Simulation summary

Formula	Symmetry	System	Method	Result	observed
wurtzite ZnSe	P63mc	(11-20) surface, 7.9 Å film	LDA	ionization potential 6.04 eV	ZnSe (F-43m): ionisation energy 6.82 eV (vacuum-cleaved surface)
BLiSe₂	P3m1	(11-20) face, 8.8 Å thick	r²SCAN	ionization potential 4.65 eV	-
BiNaO₂	C2/c	(001) face, 9.6 Å thick	revPBE	electron affinity 2.44 eV	-
CdN₂Si	R3m	copper incorporated on the cadmium sublattice, 1/7 substitution	GGA-PBE	substitution energy -0.21 eV	-